FeCrAsO5 (C2/c, no. 15) by DFT-r2SCAN → largest spin moment on one atom 3.700 μB